crystal & case & functional & remark & shortest Ru-H bond distance [Å] & longest Ru–H bond [Å] & smallest bonded Ru–Ru distance [Å] & longest Ru–Ru bond length [Å] \\
\hline
Ru(0001), with a full layer of H in fcc hollows & surface Ru atom (bonded to 2 H and 9 Ru; level with the adsorbate-free surface's top heavy atom) beside intact adsorbed Hf(NMe2)4, coverage 0.99 per nm² & r2SCAN+rVV10 & partly dissociated, with a bond stretched by over 18%; a bond of the surface opens & 1.88 & 1.89 & 2.59 & 2.72 \\